Simulation summary

* C18H10Br2N2O4 (No. 14): HSE06 calculated E_g 1.9 eV
* Mn3Ir5 (No. 65): r2SCAN g(E_F) 0.77 per eV per atom
* Ba2AgScO4 (No. 123): r2SCAN linear pressure coefficient of E_g -10.3 meV/GPa, calculated V(dE_g/dV) 0.94 eV, calculated hydrostatic deformation potential of the lowest direct gap (dE/d ln V) -0.42 eV, B 91.2 GPa
* Ni3Mn3Te2O16 (No. 8): r²SCAN+U elastic stiffness constant C46 1.8 GPa